Computed values

Calculations on orthorhombic Sc4C2Sb (space group Cmcm) with r2SCAN (remark: metallic, and in good metals electrons carry most of the heat) yield a B/G ratio of 1.61, a longitudinal speed of sound of 6.73 km/s, a shear sound velocity of 3.93 km/s, a v_m of 4.36 km/s, a Debye characteristic temperature of 502 K and a minimum lattice thermal conductivity of 1.2 W/(m·K).
Calculations on cubic ScFe4Sb12 (space group Im-3) with r2SCAN (remark: metallic, and in good metals electrons carry most of the heat) yield a B/G ratio of 1.42, a longitudinal speed of sound of 4.39 km/s, a shear sound velocity of 2.64 km/s, a v_m of 2.92 km/s, a Debye characteristic temperature of 308 K and a minimum lattice thermal conductivity of 0.67 W/(m·K).
With r2SCAN, we obtain for orthorhombic Sc2TaRu3 (space group Cmmm) a B/G ratio of 1.95, a longitudinal speed of sound of 5.69 km/s, a shear sound velocity of 3.14 km/s, a v_m of 3.50 km/s, a Debye characteristic temperature of 413 K and a minimum lattice thermal conductivity of 1.0 W/(m·K).
Calculations on tetragonal TiPt4Zn2Ga (space group P4/mmm) with r2SCAN (remark: metallic, and in good metals electrons carry most of the heat) yield a B/G ratio of 4.32, a longitudinal speed of sound of 4.24 km/s, a shear sound velocity of 1.78 km/s, a v_m of 2.02 km/s, a Debye characteristic temperature of 245 K and a minimum lattice thermal conductivity of 0.72 W/(m·K).
Calculations on triclinic C14H22Cd2N6O12 (space group P-1) with r2SCAN+rVV10 yield a B/G ratio of 2.56, a longitudinal speed of sound of 3.82 km/s, a shear sound velocity of 1.94 km/s, a v_m of 2.17 km/s, a Debye characteristic temperature of 308 K and a minimum lattice thermal conductivity of 0.97 W/(m·K).
Calculations on Sc6AgIn5 (space group Cmmm) with r2SCAN (remark: metallic, and in good metals electrons carry most of the heat) yield a B/G ratio of 2.10, a longitudinal speed of sound of 4.49 km/s, a shear sound velocity of 2.42 km/s, a v_m of 2.71 km/s, a Debye characteristic temperature of 288 K and a minimum lattice thermal conductivity of 0.66 W/(m·K).
Calculations on hexagonal Hf3NiGa2Al3 (space group P-62m) with r2SCAN (remark: metallic, and in good metals electrons carry most of the heat) yield a B/G ratio of 1.60, a longitudinal speed of sound of 5.24 km/s, a shear sound velocity of 3.06 km/s, a v_m of 3.39 km/s, a Debye characteristic temperature of 397 K and a minimum lattice thermal conductivity of 0.98 W/(m·K).
With r2SCAN+rVV10, we obtain for tetragonal ordered Mg0.4Cd0.6Se (space group I-4m2) a B/G ratio of 3.41, a longitudinal speed of sound of 3.93 km/s, a shear sound velocity of 1.80 km/s, a v_m of 2.03 km/s, a Debye characteristic temperature of 201 K and a minimum lattice thermal conductivity of 0.46 W/(m·K).
With r2SCAN, we obtain for tetragonal La2Ni3ZnGe4 (space group P-4m2) (remark: metallic, and in good metals electrons carry most of the heat) a B/G ratio of 1.91, a longitudinal speed of sound of 4.98 km/s, a shear sound velocity of 2.77 km/s, a v_m of 3.08 km/s, a Debye characteristic temperature of 353 K and a minimum lattice thermal conductivity of 0.87 W/(m·K).
Calculations on monoclinic ZnSnP4O12 (space group C2/c) with r2SCAN yield a B/G ratio of 2.17, a longitudinal speed of sound of 4.66 km/s, a shear sound velocity of 2.49 km/s, a v_m of 2.78 km/s, a Debye characteristic temperature of 351 K and a minimum lattice thermal conductivity of 0.96 W/(m·K).
Calculations on tetragonal ordered Sr0.5Ca0.5B6 (space group P4/mmm) with r2SCAN (remark: metallic, and in good metals electrons carry most of the heat) yield a B/G ratio of 1.47, a longitudinal speed of sound of 9.97 km/s, a shear sound velocity of 5.96 km/s, a v_m of 6.60 km/s, a Debye characteristic temperature of 903 K and a minimum lattice thermal conductivity of 2.6 W/(m·K).
Calculations on monoclinic neodymium diselenide (space group P2_1/c) with r2SCAN+rVV10 yield a B/G ratio of 1.78, a longitudinal speed of sound of 4.38 km/s, a shear sound velocity of 2.48 km/s, a v_m of 2.76 km/s, a Debye characteristic temperature of 282 K and a minimum lattice thermal conductivity of 0.61 W/(m·K).
With r2SCAN+rVV10, we obtain for SrGaAlTe4 (space group P4/nbm) a B/G ratio of 1.63, a longitudinal speed of sound of 3.22 km/s, a shear sound velocity of 1.87 km/s, a v_m of 2.08 km/s, a Debye characteristic temperature of 194 K and a minimum lattice thermal conductivity of 0.38 W/(m·K).
Calculations on orthorhombic Ca4Pd3Si (space group Pmm2) with r2SCAN (remark: metallic, and in good metals electrons carry most of the heat) yield a B/G ratio of 2.40, a longitudinal speed of sound of 4.13 km/s, a shear sound velocity of 2.14 km/s, a v_m of 2.39 km/s, a Debye characteristic temperature of 246 K and a minimum lattice thermal conductivity of 0.56 W/(m·K).
Calculations on tetragonal Nb2VB2 (space group P4/mbm) with r2SCAN (remark: metallic, and in good metals electrons carry most of the heat) yield a B/G ratio of 1.34, a longitudinal speed of sound of 8.38 km/s, a shear sound velocity of 5.12 km/s, a v_m of 5.66 km/s, a Debye characteristic temperature of 741 K and a minimum lattice thermal conductivity of 2.0 W/(m·K).
With r2SCAN, we obtain for triclinic LiBeBO3 (space group P-1) a B/G ratio of 1.93, a longitudinal speed of sound of 8.46 km/s, a shear sound velocity of 4.69 km/s, a v_m of 5.22 km/s, a Debye characteristic temperature of 764 K and a minimum lattice thermal conductivity of 2.4 W/(m·K).